A sheet of SnZnS2 (R3m) (1 layer) was studied in PBE0@PBE (remark: doubtful), where its E_vac − E_CBM equals 3.8 eV.
Within r2SCAN+rVV10, HfZrS4 (P21/m) (remark: doubtful) is found to have an average electron effective mass of 0.62 m_0.
NbMoAlC (#187) was studied in PBE, where its mean density of states in a window of roughly ±0.4 eV centred on EF equals 0.476 states/eV per atom.
CdBiS2I (#12) was studied in MACE-MPA-0 (machine-learned potential), where its G_Hill equals 13.89 GPa, its Young's modulus E in the Hill approximation equals 35.40 GPa, its Γ-point frequency of the computational cell's topmost phonon branch equals 303.9 1/cm, its ν (Hill average) equals 0.275, its aggregate compressional wave velocity VP equals 2.731 km s⁻¹ and its vt (polycrystal) equals 1.522 km s⁻¹.
Within PBEsol, a neutral vacancy on the gold sublattice (next to 2 As and 1 P) in ordered Sr2Au2As0.5P0.5Bi (#44) (24-atom simulation cell) is found to have a mean outward NN displacement Δr around the defect of 0.041 Å and a largest host-atom relaxation distance of 0.149 Å.
Within r2SCAN, a (111)-oriented vacancy-ordered double perovskite Cs2TeI6 surface (6.7 Å thick film) is found to have a surface energy σ of 0.1 J m⁻².
Within LDA, ordered Hf0.5Zr0.5Cl4 (#3) (remark: doubtful: it includes the strain energy of another functional's geometry) is found to have an enthalpy of formation of -2.0 eV per atom.
Neutral interstitial mercury in ordered Cd0.2Hg0.8S (#119) (30-atom cell, chemical potentials of the pure elements) was studied in r2SCAN (remark: doubtful: it includes the strain energy of another functional's geometry), where its energy of formation equals 2.5 eV.